[DFT (PBE)] TiSi2 [I4_1/amd, #141]: enthalpy of formation = -0.56 eV per atom [measured: TiSi2 (orthorhombic, Fddd): formation enthalpy -42.9 kcal/mol, or -0.62 eV/atom]
[r²SCAN+U] BaFe2O4 [P-62c, #190]: enthalpy of formation = -2.14 eV per atom
[DFT (PBE)] Li7Sb2 [P-3m1, #164]: enthalpy of formation = -0.54 eV per atom
[r2SCAN meta-GGA] Ni7Cu [P4/mmm, #123]: enthalpy of formation = 0.03 eV per atom
[r²SCAN+U] Cs2TlCrF6 [Fm-3m, #225]: enthalpy of formation = -2.90 eV per atom
[r²SCAN+rVV10] CrClF [Pmmn, #59]: enthalpy of formation = -1.96 eV per atom
[r²SCAN+U] Sr2Mn2O5 [Ima2, #46]: enthalpy of formation = -2.56 eV per atom
[r2SCAN meta-GGA] Fe3P4Se2 [P2_1/c, #14]: enthalpy of formation = -0.40 eV per atom
[r2SCAN meta-GGA] NaUO3 [Im-3]: enthalpy of formation = -3.13 eV per atom [measured: NaUO3 (Pnma): formation enthalpy -360 kcal/mol (298 K)]
[DFT (PBE)] CeRh2In [I4/mmm, #139]: enthalpy of formation = -0.62 eV per atom
[r²SCAN+rVV10] Sr2LuTaO6 [R-3, #148]: enthalpy of formation = -3.54 eV per atom
[r²SCAN+D3] Zr2Pt2AlSb [Pmn21]: enthalpy of formation = -1.14 eV per atom